{"formula": "InKO₈W₂", "sg": "P3̄m1", "case": "neutral native K interstitial, 36-atom supercell", "xc": "DFT-PBEsol", "remark": "doubtful: the moment doesn't fit the electron count, so bands are partly filled on this k-mesh", "net spin moment of the cell [μB]": 0.895, "largest spin moment on one atom [μB]": 0.043}
{"formula": "H6AsNO4", "sg": "I-42d", "case": "W substituting for As, 1 in 4", "xc": "DFT-r2SCAN", "net spin moment of the cell [μB]": 1}
{"formula": "cotunnite HfO₂", "sg": "Pnma", "case": "Ca replacing Hf, sublattice concentration 1/16", "xc": "DFT-PBEsol", "remark": "doubtful", "net spin moment of the cell [μB]": 0.410, "largest spin moment on one atom [μB]": 0.095}
{"formula": "Ga₃Ge₂O₁₄Sr₃Ta", "sg": "P321", "case": "neutral Ge-site vacancy, 46-atom supercell", "xc": "WC", "net spin moment of the cell [μB]": 2, "largest spin moment on one atom [μB]": 1.003}